Calculated properties

According to DFT-LDA, AlAs (uniaxial [001] strain of +1%, laterally clamped) (remark: doubtful) has a CBM effective mass of 0.32 m_0. As measured, unstrained AlAs (F-43m) has an electron mass of 0.35 m_e (density-of-states, approximate).